formula, symmetry, system, theory, remark, result
FePdPt2, P4/mmm, -, EAM (force field), without LO-TO splitting, highest phonon wavenumber at q = 0 (without LO–TO splitting) 219 cm⁻¹
HfPt₂Au, #139, (001) in-plane biaxial strain of -1%, HSE06, -, mean density of states in a window of roughly ±0.2 eV centred on EF 0.243 states/eV per atom; average vF 8.163 10⁵ m/s; elastic strain energy 2.880 meV atom⁻¹; average in-plane stress (tensile positive) -3.095 GPa